First-principles data

When a Cu Σ13(320) CSL boundary is calculated with PET-MAD (a learned potential, grain ang: 24, relaxed ang: 16), the boundary energy is 0.824 J/m² and the excess volume is 0.218 Å. We ran r2SCAN on a Σ13(510) grain boundary in Cu with its roomy atom taken out and S for its tight atom and found that its segregation energy per defect is -0.44 eV, its excess volume is 1.13 Å and its specific resistance is 0.532 fΩ m². We ran r2SCAN on Ga substituting for Si in atomic layer 2 of the interface between amorphous Ti$_{0.50}$Si$_{0.50}$ and Si (site 4, coordinated by 2 Ti and 4 Si, sample 9) and found that its volume added by the dopant is -0.481 Å³, its energy left once the dopant is taken out is 0.0011 eV and its volume change left once the dopant is taken out, in size is 0.038 Å³. We ran r2SCAN on a Σ5(310) grain boundary in Cu, second form, with C in hole 2 and S for its tight atom and found that its segregation energy per defect is -0.61 eV, its boundary energy is 0.3 J/m², its excess volume is 1.42 Å and its specific resistance is 1.180 fΩ m². We ran CCSD(T) at the basis limit on the Ga(OH) insertion step at the H$_{3}$Si–SiH$_{3}$ bond and found that its insertion barrier is 176.99 kJ/mol, its reaction energy is -21.45 kJ/mol and its singlet-triplet gap of the attacker is 352.09 kJ/mol. When the Si hop via Si0–Si2+–O at the (111) Si/SiO$_{2}$ interface (model A, strain ε = -2.0%, entry 28, d_Si–Si = 2.46 Å, θ_Si–O–Si = 136°) is calculated with HSE06 (CP2K, on a learned potential's structure), the formation energy relative to the atom in crystalline Si is 2.60 eV. We ran HSE06 (VASP, unrelaxed) on Sb for Ge in plane 4 (site 3, with 1 Ge and 3 Si as neighbours) at a contact of amorphous Ti0.50(Si,Ge)0.50 on Si0.5Ge0.5, sample 6 and found that its segregation energy from the bulk is -0.49 eV and its shift of the electron barrier is -0.780 eV. When a Σ13(134) grain boundary in Ir with C in hole 3 and F for its roomy atom and O for its tight atom is calculated with r2SCAN (our DFT code, on a learned potential's structure, mesh ang: 24), the segregation energy per defect is -1.33 eV and the boundary energy is 0.2 J/m².